## aqueous [Si(C2H2O3)(OH)3]⁻, trigonal bipyramidal, singlet, ligand bound by 1 alcohol O and 1 carboxyl O; ligand, in any protonation state: glycolate
ωB97M-V/SMD//B3LYP-D4 with no outer waters results
Wiberg bond order from Si to the ligand's alcohol O: 0.66
Wiberg bond index between Si and the carboxyl O of the ligand: 0.36
lowest Wiberg index between silicon and a hydroxo ligand: 0.63
Si–OH Wiberg bond order (highest value): 0.70